DFT results

[r²SCAN] HfZrAsP (R3m, No. 160), neutral interstitial N, 28-site supercell: maximum host-atom displacement = 0.319 Å